DFT results

## a free-standing (011) film of 8 cation layers cut from polar orthorhombic (Pca21) HfO2, polar axis c, with 3 HCl taken up on each face per 37 Å² cell
r2SCAN+rVV10 results
remark: not checked against measurements; it may have no barrier to the lower form; only metastable
mean bond length ⟨d⟩ between OH and its 3 cation neighbours on the face with negative bound charge: 2.28 Å
avg. Bader partial charge of OH (bound to 3 cations, negative polar surface): -0.69 e
average cation–H₂O bond length for 1-fold coordinated H₂O on the negative polar surface: 2.23 Å
average Bader charge qB of H₂O attached to 1 cation on the negatively polarised face: 0.03 e